Computed values

| Compound | Symmetry | Functional | Unit-cell parameter a [Å] | Lattice parameter c [Å] | ρ [g/cc] | Average nearest-neighbor distance ⟨d<sub>NN</sub>⟩ [Å] |
|---|---|---|---|---|---|---|
| rhombohedral ordered Ge<sub>0.1</sub>Si<sub>0.9</sub> | No. 160 | r²SCAN | 3.861 | 47.28 | 2.655 | 2.357 |